According to r²SCAN+rVV10, Fm-3m Cu(111) on R-3c Ni3C(01-12) has a work of separation (WoS) of 3.87 J/m², a minimum interfacial distance of 2.39 angstrom and a ΔΦ (Cu relative to Ni3C) of 0.271 eV.
According to r²SCAN+rVV10, a film of Fe(110) on MgS(100), coincidence cell 2 has a minimum interfacial distance of 2.50 angstrom and an interface dipole potential step ΔV of 1.93 eV.
According to r²SCAN+rVV10 with HSE06 band edges, the hexagonal BN(0001)/CuGaS2(101) interface has a valence band offset of BN with respect to CuGaS2 of -0.686 eV and a conduction band offset of BN with respect to CuGaS2 of 2.65 eV.
At the HSE06 with spin–orbit coupling level, the interface of In0.8125Al0.125Ga0.0625As with In0.25Al0.75As0.1875Sb0.8125 on a (001) In0.875Al0.125As substrate shows a conduction band offset of In0.25Al0.75As0.1875Sb0.8125 with respect to In0.8125Al0.125Ga0.0625As of 1.13 eV, a valence band offset of In0.8125Al0.125Ga0.0625As with respect to In0.25Al0.75As0.1875Sb0.8125 of -0.390 eV, a calculated band gap of In0.8125Al0.125Ga0.0625As of 0.559 eV and a calculated band gap of In0.25Al0.75As0.1875Sb0.8125 of 1.30 eV.
At the r²SCAN level, Y on InGaP2(110) shows an interface energy per unit area of -3.72 J/m².
According to r²SCAN+rVV10, Cd28O5S23 [P-4m2] has a formation energy from the elements of -0.8 eV per atom.
At the r²SCAN level, Sr2InSbO6 [P21/c] shows a shear modulus of 76 GPa and a Young's modulus of 195 GPa.
According to r²SCAN, V5AlC2 [Immm] has a cell volume per atom of 11 Å3/atom.
According to r²SCAN, V5Ta9Ti4Ge6C12 [P3m1] has a shear modulus of 135 GPa and a Young's modulus of 338 GPa.
According to r²SCAN+rVV10, a film of ZnSe(110) on CuAlSe2(110) has a work of separation (WoS) of 1.12 J/m², a minimum interfacial distance of 2.37 angstrom and an interface dipole potential step ΔV of -0.308 eV.
At the r²SCAN+rVV10 level, a film of NbPd3(001) on V2MoO8(100) (remark: this method failed a lab check: work of separation) shows a work of separation (WoS) of 3.02 J/m².
According to r²SCAN, Ti3In [Pm-3n] has a calculated energy band gap of 0.0 eV.
At the r²SCAN+rVV10 level, a film of BiOBr(001) on LaSF(001) shows a work of separation (WoS) of 0.627 J/m², a minimum interfacial distance of 3.17 angstrom and an interface dipole potential step ΔV of -0.148 eV.
According to r²SCAN, ZrHf3YCa2LiO12 [P4_1] has a density of 6.61 g/cm^3, a decomposition energy (negative if stable) of 45 meV per atom and a cohesive energy Ec of 7.01 eV per atom.
As measured, ZnS (zinc blende, F-43m) has a formation enthalpy of -203 kJ/mol (298 K). According to r²SCAN, zinc monosulfide [Pbam] has a formation energy from the elements of -1.0 eV per atom.
According to r²SCAN+rVV10, a film of PdCoO2(0001) on Mo2N(101) has a minimum interfacial distance of 2.39 angstrom.